Formula	Symmetry	Theory	Shear modulus μ [GPa]	Young's modulus (Y) [GPa]	Poisson's ratio	Volumetric mass density [g/cc]	Bulk modulus B [GPa]	Universal elastic anisotropy (A$_U$)
GaHf4S8	R-3m	DFT (r2SCAN)	23.3	54.0	0.16	5.44	16.6	5.6